crystal & space group & functional & result \\
\hline
La2Pd4As3Te & P-4m2 & DFT (r2SCAN) & resistivity times mean free path along worst axis 24.9 ×10⁻¹⁶ Ω m² \\
Mg3Mn2Ga & #227 & DFT (r2SCAN) & volume 18.5 Å³ per atom \\